At the PET-OMat-S (machine-learned potential) level, MnRuIrGe (space group F-43m) shows a shear modulus (Hill average) of 92.96 GPa, a Young's modulus (Hill average) of 244.3 GPa, an elastic constant C11 of 325.2 GPa, an elastic constant C12 of 165.8 GPa, an elastic constant C44 of 103.0 GPa and a Poisson's ratio (Hill average) of 0.314.
At the HISS level, the point defect Sn_Te in Ga2S2Te (space group I41md, No. 109) (site fraction 1/6) shows a calculated gap between filled and empty levels of 1.375 eV.
According to HSE06, Ba5CaSi12 (space group Cm, No. 8) (near configuration) has a density of states within about 0.4 eV of the Fermi level of 0.417 states/eV per atom.
At the LDA level, Al5Ir6Zr (space group Cmmm, No. 65) shows a density of states within about 0.4 eV of the Fermi level of 0.275 states/eV per atom.
According to PET-OMat-S (machine-learned potential), Ti8Cd2CuAg (space group Pmm2) (remark: doubtful: it relaxed to a cell whose proportions differ from the given one's by over 8%) has a volume of 17 Å³/atom.
According to r2SCAN, a neutral Se vacancy (6-fold site) in Ca6ZrSe8 (space group Fm-3m) (30-atom cell) has a calculated widest gap near the Fermi level of 1.634 eV and a calculated gap between filled and empty levels of 0.171 eV.
According to PBEsol, H substituting for O in wurtzite BeO (space group P63mc) (1 in 36) has a net spin moment of the cell of 1 μB and a largest spin moment on one atom of 0.075 μB.
At the HSE06 level, Ge4Si3Sn5 (space group P3m1, No. 156) shows a calculated gap between filled and empty levels of 0.000 eV.
At the r2SCAN level, the point defect S_O (site 3 of 3) in O6Si2Zr (space group C2/c, No. 15) (site fraction 1/24) shows a calculated widest gap near the Fermi level of 4.220 eV and a calculated gap between filled and empty levels of 4.220 eV.
At the PBEsol level, the point defect Sr_i× in H5NiSr2 (space group I4mm, No. 107) (32-atom cell, chemical potentials of the pure elements) shows a formation energy of 2.0 eV.
At the LDA level, the point defect Cd_Mo in MoO3-II (space group P21/m, No. 11) (site fraction 1/8) shows a net spin moment of the cell of 4 μB and a largest spin moment on one atom of 1.496 μB.
At the PBEsol+SOC level, a scheelite-type GeO4U(001) slab (8.2 Å thick) shows a largest spin moment on one atom of 1.744 μB and a largest orbital moment on one atom, in size of 2.180 μB.
According to r2SCAN, the point defect Cu_Hf× in AlCu4Hf (space group F-43m, No. 216) (supercell size: 48 atoms) has a density of states within about 0.4 eV of the Fermi level of 0.330 states/eV per atom.
At the HISS level, a BaO3Sr2(100) slab (space group Immm, No. 71) (9.2 Å thick) shows a calculated band gap of 3.0 eV.
According to PBEsol, Co4CuFePt6 (space group Pmm2, No. 25) has a density of states within about 0.4 eV of the Fermi level of 1.057 states/eV per atom, a spin polarisation near the Fermi level of -49.62 % and a largest spin moment on one atom of 2.941 μB.
According to rev-vdW-DF2, S8Sn2TaTi (space group P2/m, No. 10) (remark: doubtful: it includes the strain energy of another functional's geometry) has a formation energy of -0.9 eV/atom.